S on O's site in MgAl2O4 spinel (space group Fd-3m) was studied in r2SCAN, where its nearest-neighbor S-O distance (charge state +4) equals 1.66 Å, its S off-site displacement, q = +4 equals 1.67 Å, its nearest-neighbor S-O distance (charge state +2) equals 1.78 Å, its S off-site displacement, q = +2 equals 0.62 Å, its nearest-neighbor S-Al distance (charge state +1) equals 2.29 Å and its S off-site displacement, q = +1 equals 0.47 Å.